[r²SCAN] non-crystalline Ga-Zn oxide of metal composition Ga:Zn = 1:2, O atom (bonded to 1 Ga and 2 Zn; 2.22 Å from the defect) at interstitial H (charge +1; as a hydroxyl; nearest metals Zn at 2.5 Å, Ga at 2.5 Å, Zn at 2.6 Å, Zn at 2.9 Å and Zn at 3.1 Å) (remark: such values missed their lab check; a learned potential made the glass): C_Q (e²qQ/h) of ¹⁷O = -4.16 MHz, EFG asymmetry parameter η = 0.77
[RPBE//r2SCAN+rVV10] α-cristobalite SiO2(101) with 4.9 Si-CH3 per nm², etch step (*O)3Si(CH3) + HF(g) + HF(g) → (*O)2SiF(CH3) + *OH + HF(g) (HF breaking the Si-O back bond, with a second HF as the proton's relay), 1.63 nm² cell (remark: r2SCAN+rVV10 missed its lab check on barriers; a higher saddle may lie on the way; the saddle covers only a later part of the step): ΔE‡ relative to the adsorbed reactants = 1.67 eV, relative TS energy (separated reactants = 0) = 1.26 eV
[r²SCAN] non-crystalline In-Zn oxide of metal composition In:Zn = 1:5, Zn atom (bonded to 4 O; 3.78 Å from the defect) at an O vacancy holding one H (charge -1; as H on metal; the missing O was bonded to 1 In and 3 Zn; nearest metals Zn at 1.7 Å, Zn at 1.9 Å, In at 2.1 Å, Zn at 2.6 Å and Zn at 2.9 Å) (remark: such values missed their lab check; a learned potential made the glass; it may ionize in a larger cell; metals trap two of the electrons, and in HSE06 such forms are almost never as stable as charge +1): ⁶⁷Zn NQCC (C_Q) = 11.7 MHz, EFG asymmetry parameter η = 0.71
[r²SCAN] GaSb (space group F-43m) doped with Ge to 1.1×10²¹ cm⁻³ (6.25% substitution of Ga), periodic impurity array (q = 0), undoped r2SCAN+rVV10 latt. params., w/o SOC (remark: not checked against measurements): shift of the lowest split CBM level upon doping = -0.274 eV, lowest-sublevel spectral weight of the split conduction band minimum (CBM) = 81 %, dopant-induced shift of the second-lowest CBM sublevel = 0.330 eV, unfolding weight of the second CBM sublevel in order of increasing energy = 15 %
[LAK on r2SCAN geometries] amorphous Ga2O3, O atom (bonded to 3 Ga; 2.84 Å from the defect) at an O vacancy (charge +2; the missing O was bonded to 3 Ga; nearest metals Ga at 2.2 Å, Ga at 2.5 Å, Ga at 2.5 Å, Ga at 3.0 Å and Ga at 3.6 Å) (remark: such values missed their lab check; a learned potential made the glass): C_Q (e²qQ/h) of ¹⁷O = 6.10 MHz
[r2SCAN+rVV10] clean Ru(0001), band of the bend of CH bonded to two C and Ru (mixed with the C-C stretch of CH bonded to two C and Ru; the 2nd highest in wavenumber of 7 such; 2 modes per cell) at the reacting site after the step C5H5* → C5H4* + H* (earlier: Cp is adsorbed alone), A_cell = 1.0 nm² (remark: not checked against measurements; the product may have lower forms): infrared band strength per cell for out-of-plane polarisation = 0.2 km/mol
[HSE06] sapphire (alumina), nearest-neighbor Mg_Al–N_O pair, charge +1, spin 1/2, about C1 symmetry, nucleus: Al with 5 O at 1.86 to 1.96 Å and 1 N at 2.06 Å, 2.06 Å from the atom with the most spin (remark: the isotropic part lacks core polarization): isotropic ²⁷Al HFCC = -17.0 MHz, ²⁷Al anisotropic hyperfine constant b (A∥ = a + 2b) = 1.30 MHz
[rev-vdW-DF2] solid Sc(C8H13O3)3 (C8H13O3 has SMILES CC([O-])=CC(=O)OC(C)(C)C), molecular crystal, sp. gr. P21/c, Z(primitive) = 4, assumed isotypic with the Fe analogue: D_calc = 1.279 g/cc, unit-cell length along the unique axis = 16.088 Å